First-principles data

gaseous Mo(CO)4(NMe3), name: tetracarbonyl(trimethylamine)molybdenum / binary-encounter-Bethe (BEB) theory on G0W0 levels//ωB97X-D3(BJ) (remark: not checked against measurements) / 50 eV total electron ionisation (EI) cross-section 28.0 Å² / 70 eV total electron ionisation (EI) cross-section 30.2 Å² / 100 eV total electron ionisation (EI) cross-section 29.9 Å² / 200 eV total electron ionisation (EI) cross-section 24.5 Å² / 500 eV total electron ionisation (EI) cross-section 14.7 Å² / 1000 eV total electron ionisation (EI) cross-section 9.03 Å²
cyclo[C(CH₃)(SiI₃)CHCHCHCH] on the Si-terminated (021) surface of ZrSi₂ (c < a < b setting) / detailed balance with unit sticking on r2SCAN+rVV10//rev-vdW-DF2 (remark: the same calculation in rev-vdW-DF2 missed its lab check on binding energies) / log10 k_des(200 °C) in s⁻¹ 5.3 / log10 k_des(300 °C) in s⁻¹ 7.8 / log10 k_des(400 °C) in s⁻¹ 9.5
Al4Sb3As (P-43m), Ir on Al's site, an ordered alloy / r2SCAN+rVV10 (remark: this charge state isn't settled) / closest iridium–arsenic distance, charge state 0 2.42 Å / Δr(Ir) from the lattice site, q = 0 0.26 Å / closest iridium–arsenic distance, charge state -1 2.43 Å / Δr(Ir) from the lattice site, q = -1 0.23 Å
the aqueous reaction H2O + Sc(OH)2(NHScCl2(H2O))(H2O) → Sc(OH)2(NH2)(H2O) + ScCl2(OH)(H2O), undissociated molecules at 1 mol/L in pure water, no explicit solvent / PBE0-D3(BJ)/SMD//B3LYP-D4 (remark: checked against only a few measurements) / ΔrG(25 °C) -40.1 kJ mol⁻¹
Re6 adsorbed on single-layer 1T-PtSe₂, unreacted with the surface / r2SCAN+rVV10 (remark: this method missed its lab check; rests on an intact structure that is metastable against reacting with the surface) / energy difference between heaped or upright and flat-lying structures (former minus latter) -3.44 eV
o-hafnia (Pca2₁, orthorhombic), complex formed by a Mg substitutional on Hf and a C substitutional on O (Mg_{Hf}–C_{O}), charge -1, at a 3-fold site of O, C1 symmetry, local vibrational mode: the only one, mainly a stretch of O-C / PBEsol at r2SCAN's lattice (remark: its lab check passed, but had no case like this) / vibrational frequency in the harmonic approximation 1001 cm^-1
Ga_Si defect near the interface of Si₃N₄ with the polar faces of GaN, 5.0 Å into the amorphous Si3N4 from interface 2, the N face, (000-1), of GaN against Si3N4, at a site bonded to 4 N / r²SCAN (remark: one site in one model; involves a charge at which the stack's own anions bond to each other; the same calculation in HSE06 missed its lab check) / effective correlation energy U (negative for negative-U behavior), charge state 0 0.47 eV
amorphous In-Ga oxide (In:Ga = 1:5), O atom (bonded to 1 In and 2 Ga; 2.79 Å from the defect) at an O vacancy holding one H (charge -1; as H on metal; the missing O was bonded to 1 In and 2 Ga; nearest metals In at 1.9 Å, Ga at 2.0 Å, Ga at 2.8 Å, Ga at 3.5 Å and Ga at 3.6 Å) / r²SCAN (remark: such values missed their lab check; a learned potential made the glass; it may ionize in a larger cell; metals trap two of the electrons, and in HSE06 such forms are almost never as stable as charge +1) / C_Q(¹⁷O) 5.76 MHz / quadrupolar asymmetry 0.35
adsorbate-free Re(0001) surface, ordered monolayer of the carboxylic acid C11H5F17O2 (R-COOH → RCOO* + ½ H2, R = 1H,1H,2H,2H-perfluorodecyl), 2.54 molecules per nm², 1 per cell / rev-vdW-DF2 (remark: this kind of calculation missed its lab check; such tilts were far too large) / tail-group tilt (from surface normal) 54 deg
Ta₅N₆ (P6₃/mcm, hexagonal), Pt interstitial (Ptᵢ) / r²SCAN / QTAIM atomic charge q(Pt) 0.02 e / Pt magnetic moment 0 μB / Ω_rel 16.6 Å^3 / minimum Pt-N distance 1.92 Å
bare Mo(110), C atom (bonded to H, 2 C and Ru; one of 4 alike) of intact adsorbed Ru(EtCp)2, coverage 0.89 per nm² / r2SCAN+rVV10 (remark: partly dissociated, with a bond stretched by over 18%) / vertical position with respect to the top non-H surface atom prior to adsorption 4.3 Å
amorphous In-Zn oxide (In:Zn = 2:1), Zn atom (neighbours O at 1.89, 2.00, 2.23 and 2.30 Å; H at 1.74 Å; nearest metal In at 3.11 Å; 1.74 Å from the defect) at an O vacancy holding one H (charge +1; as H on metal; the missing O was bonded to 4 In and 1 Zn; nearest metals Zn at 2.1 Å, In at 2.3 Å, In at 2.3 Å, In at 2.5 Å and In at 2.7 Å) / r²SCAN (remark: such values missed their lab check; a learned potential made the glass) / C_Q(⁶⁷Zn) -27.2 MHz / quadrupolar asymmetry 0.64
otherwise unpassivated Si(001)-(2×1) with Ge in the topmost layer, reaction SiHCl* → SiCl* + H* (decomposition of an adsorbed fragment; the group's H moves to a surface Ge atom that is bonded to its site) bridging neighbouring atoms of two dimers in one row (Ge and Ge), 2.36 nm² cell / r2SCAN+rVV10 (remark: the reference surface relaxed to a lower form) / ΔE_ZPE of activation -0.09 eV
surface reaction Al(N(CH₃)₂)2Cl(ads) → Al(N(CH₃)₂)Cl(ads) + N(CH₃)₂(ads) on Ni₂Al₃(10-11) with Al termination / RPBE//rev-vdW-DF2 (remark: this method puts whole depositions too far uphill) / reaction energy at infinite separation of the adsorbed species -0.03 eV
MoS₂ monolayer with S partially exchanged for Cl (2.9 × 10¹⁴ cm⁻²), recoil ejection of MoCl from the surface, kick along the outward normal to the group MoCl as a whole with ligands that it shared with its neighbours, which has 4 Mo-S, 1 Mo-Cl and 2 Cl-Mo bonds to the surface and whose Mo lies 1.90 Å below the highest atom, 1.40 nm² cell at 0 K, one trajectory after a recoil of 14.76 eV, the departing fragment being the kicked atoms with any ligands that hung on them, less any that have broken away / r2SCAN molecular dynamics / highest inward force on the departing fragment 9.28 eV/Å / vertical rise of the escaping fragment at the force maximum 0.66 Å
anatase TiO2 with 1 W for Ti and 2 N for O in 16 formula units, lowest arrangement found, stress-free, space group Pm, the ideal anatase cell's axes a ≤ b, single domain at 0 K and fixed strain / r2SCAN+rVV10 with PBEsol's Born charges and ε∞ (remark: this method missed its lab check) / mean static relative permittivity 47.8 / static k-value in the a direction 54.3 / b-axis static k value 61.5 / c-axis static κ 27.6
ligand dissociation AlH₂(acac)* → acac* + AlH₂* on the (111) facet of Ir, acac: acetylacetonate / harmonic transition-state theory on r2SCAN+rVV10//rev-vdW-DF2 (remark: the same calculation in rev-vdW-DF2 missed its lab check on barriers; the barrier may be far too high, as the path may not begin at the reactant's lowest pose) / log10 of the reactive sticking probability at 300 °C 0.0
Si-Si back-bond oxidation of corner SiF-Si on an H-saturated Si10 cluster mimicking a (111) silicon face, by H₂O₂ and HCl in water, 3 further explicit waters, etchant at 1 mol/L, its parts already together, multistep oxidation / ωB97M-V/SMD//B3LYP-D4 (remark: this method missed its lab check) / Gibbs free energy of activation ΔG‡ at 25 °C for the greatest climb from the reactants or any previously reached minimum 100.0 kJ mol⁻¹ / log10 of the Eyring rate constant per bond (s⁻¹) at 25 °C and 1 M preassociated etchant -4.7
a-SiO₂ terminated by OH at an areal density of 4.1 nm⁻², those unreacted O-H bonds that were held in place (2 per cell) around the step O-H* + SiMe3(OEt) → O-SiMe2(OEt)* + CH4, 1.5 nm² cell / finite-field PBEsol (remark: not checked against measurements; one small patch, and a learned potential made the glass; the product may have lower forms; each bond is taken as a local mode) / total stretching-mode intensity IIR after the reaction step (surface-normal field) 13 km/mol
one Zr_N substitutional defect at 0.8 Å depth under the ε-TaN(10-11) surface with N termination, Zr relaxes off the site / r2SCAN+rVV10 on rescaled rev-vdW-DF2 geometries (remark: the same calculation in rev-vdW-DF2 missed its lab check on pure metals) / defect formation energy of substitutional Zr at N site, referenced to elemental solid Zr and gaseous NH₃ minus 3/2 H₂ 2.00 eV
vacant N site near the junction of Si₂N₂O with the (001) surface of Si, 4.3 Å into the amorphous Si2N2O from interface 1, at a site bonded to 3 Si / r²SCAN (remark: one site in one model; shallow levels aren't counted) / defect charge stable across the Si bandgap 0.00 e
P21/c monoclinic ZrO₂ with cation-site Al (6.25%) and anion-site H (3.12%), stress-free, one quasi-random Zr30Al2O62H2 cell / r2SCAN+rVV10 / ECN(Al) 5.3 / average bond length lav of Al 1.935 Å / ECN(Zr) 6.7 / average bond length lav of Zr 2.134 Å / ECN(O) 3.4 / average bond length lav of O 2.123 Å
Al–Cl scission in adsorbed Al(N(CH₃)₂)2Cl yielding surface-bound Al(N(CH₃)₂)2 and Cl fragments on Al/Ru-terminated RuAl(110) / RPBE//rev-vdW-DF2 (remark: the top lies below the separated reactants or products) / transition-state energy relative to the adsorbed reactant 0.50 eV / transition-state energy relative to the gas-phase reactant -0.63 eV
titania (TiO₂) (I4₁/amd, tetragonal), anatase structure, in tension along [100], other stresses relaxed / r²SCAN (remark: on a k-mesh that may miss the band edges; past the first instability in r2SCAN) / calculated band gap at 20% tensile strain 2.61 eV / calculated band gap at 22.5% tensile strain 2.63 eV / calculated band gap at 25% tensile strain 2.66 eV / calculated band gap at 27.5% tensile strain 2.69 eV
clean Si0.5Ge0.5(001)-2×1, strained to the lattice of Si (−2.0%), reaction Se (adatom) + Si (top layer) → Se (top layer) + Si (adatom) (an adatom's exchange into the top layer), 2.36 nm² cell / rev-vdW-DF2//r2SCAN+rVV10 (remark: not checked against measurements; one random arrangement of the alloy) / energy of reaction 0.27 eV
zinc telluride (ZnTe), Sb substitutional on Zn (Sb_{Zn}), net spin 0 μB at charge +1 and 1 μB at charge 0 / DD-r2SCAN + one-dimensional multiphonon theory with HSE06 coupling (remark: one vibration describes it poorly; from an extrapolated curve; such values missed their lab check badly, and real capture can be far faster) / electron capture cross-section σn at 300 K via direct multiphonon emission, defect charge q = +1 before capture 5.7e-14 cm²
amorphous gallium zinc oxide with an atomic Ga:Zn ratio of 1:2, Zn atom (bonded to 4 O at 1.93 to 2.06 Å), defect-free, quenched sample 4 / LAK on r2SCAN geometries (remark: such values missed their lab check; a learned potential made the glass; the sign means little, as η is near 1) / C_Q(⁶⁷Zn) -17.5 MHz
AlN(10-10), with one OH on each top Al and one H on each top N, surface O atom (bonded to Al, and to Hf of the adsorbate; level with the adsorbate-free surface's top heavy atom) beside reacted Hf(NMe2)4 (split into C6H18HfN3 (on O) and C2H7N (with H from the slab, with no bond to the surface)), coverage 1.08 per nm² / PBEsol ΔSCF on r2SCAN+rVV10 geometries (remark: its lab check passed, but had no case like this; the surface is metastable, as it has a lower form; other products may be lower) / O 1s BE (vs. E_vac of the adsorbate-free surface, one-point calibration to experiment) 534.13 eV
gaseous Ge(tBu)Cl3, name: (tert-butyl)trichlorogermane / G0W0@ωB97X-D3(BJ)//ωB97X-D3(BJ) (remark: not checked against measurements) / electron binding energy of occupied level 13, numbered downward from the highest with degenerate levels taken together 22.9 eV / electron binding energy of occupied level 14, numbered downward from the highest with degenerate levels taken together 24.9 eV / electron binding energy of occupied level 15, numbered downward from the highest with degenerate levels taken together 25.7 eV / electron binding energy of occupied level 16, numbered downward from the highest with degenerate levels taken together 26.3 eV
the aqueous cleavage of the Si-Si bond of Si(SiH3)F2-SiH3 (a cluster model of silicon) by F⁻, 6 further explicit waters, etchant at 1 mol/L, associative path / PBE0-D3(BJ)/SMD//B3LYP-D4 (remark: this method missed its lab check; the change with temperature is unreliable) / decadic logarithm of the Eyring–Polanyi rate per bond in s⁻¹ at 80 °C with etchant at 1 mol dm⁻³ 3.0
LaF₃(0001) slab, ligand transfer F* + AlCl(CH3)2 → Cl* + AlF(CH3)2, which hands Cl to a top La atom (originally bonded to 9 F; already with 2 Cl in place of as many F), 1.33 nm² cell / RPBE//r2SCAN+rVV10 (remark: r2SCAN+rVV10 missed its lab check on barriers; a higher saddle may lie on the way; a lower path may exist; the saddle may be that of another motion) / reaction barrier with respect to the adsorbed reactant 0.50 eV / energy of the TS referenced to the separated reactants -0.03 eV / reverse reaction barrier with the products still adsorbed 0.73 eV
amorphous As₂Se₃ network, reaction As-Se + HF → As-F + H-Se of one molecule with one As-Se bond, at one 2.4 Å bond picked as typical, with the attacked As bonded to 3 Se, and the leaving Se to 2 As at an angle of 106° to the bond / r2SCAN+rVV10 (remark: barely checked against measurements; a learned potential made the glass; probably about 0.2 eV too low, to judge by coupled cluster on molecules; the highest of 2 saddles; a higher saddle may lie on the way) / ΔE‡ (relative to the separated gas molecule and glass) 0.94 eV / barrier height from the molecule's lowest-energy configuration adjacent to the bond 1.28 eV